First-principles data

## bare Pt(111), surface Pt atom (bonded to 9 Pt, and to O of the adsorbate; 0.1 Å above the adsorbate-free surface's top heavy atom; one of 3 alike) beside adsorbed atomic O, coverage 0.94 per nm²
r2SCAN on r2SCAN+rVV10 geometries results
ground-state Bader charge of Pt: 0.20 e
Bader charge on Pt in the core-hole state, including the charge of the hole: 0.21 e